C10H12O3 (P-1) | r2SCAN+rVV10 | conduction-band effective mass 2.30 m_e
zinc tantalum oxide ZnTa2O6 (P321) | r2SCAN meta-GGA | conduction-band effective mass 2.00 m_e
rubidium phosphide Rb3P11 (Pbcn) | r2SCAN+rVV10 | conduction-band effective mass 1.20 m_e
silver palladium fluoride Ag2PdF7 (C2/c) | r2SCAN meta-GGA | conduction-band effective mass 4.70 m_e
Y2NBr2Cl (C2/m) | r2SCAN+rVV10 | conduction-band effective mass 1.30 m_e
Na4CeY3S8 (R-3m) | r2SCAN meta-GGA | conduction-band effective mass 0.71 m_e
Sm(BH4)3 (Fm-3c) | r2SCAN meta-GGA | conduction-band effective mass 0.73 m_e
Cu2ZnGeTeS3 (Cm) | r2SCAN meta-GGA | conduction-band effective mass 0.18 m_e